melt-quenched amorphous InGaZnO₄ (quench rate 270 K/ps), O atom (bonded to 1 In, 1 Ga and 1 Zn; 3.12 Å from the defect) at interstitial H (charge -1; as a hydroxyl; nearest metals Zn at 2.4 Å, Zn at 2.5 Å, Ga at 2.5 Å, Zn at 2.9 Å and Zn at 3.1 Å) by r2SCAN (remark: such values missed their lab check; a learned potential made the glass; metals trap two of the electrons, and in HSE06 such forms are almost never as stable as charge +1; the sign means little, as η is near 1) -> ¹⁷O quadrupole coupling constant (C_Q) -5.01 MHz, EFG asymmetry parameter η 0.96